tetragonal ScAlGe (space group I4/mmm) / DFT-PBEsol / B0: 95 GPa
tetragonal La4Ru4Si3Ge (space group I4mm) / PET-OMAD-S (machine-learned potential) / B0: 79 GPa
Sr3CaGa2 (space group P4/mmm) / DFT-HSE06 / B0: 21 GPa
cubic BaCaAuSb (space group F-43m) / WC / B0: 43 GPa
tetragonal Au2AgSn (space group P4/mmm) / DFT-PBEsol / B0: 116 GPa
cubic Ti2MoAu (space group Fm-3m) / DFT-HSE06 / B0: 186 GPa
tetragonal MgCd2HgS4 (space group I-42m) / DFT-PBEsol / B0: 60 GPa
monoclinic Co2NiSn3 (space group C2/m) / DFT-PBEsol / B0: 106 GPa
SnGe3S2Se2 (space group R3m) / DFT-PBEsol / B0: 49 GPa
rhombohedral Cs4ZnP2 (space group R-3m) / DFT-PBEsol / B0: 15 GPa
cubic CsKHgTe (space group F-43m) / PET-OMat-S (machine-learned potential) / B0: 12 GPa
AgZnVO4 (space group I-4) / SevenNet-0 (machine-learned potential) / B0: 55 GPa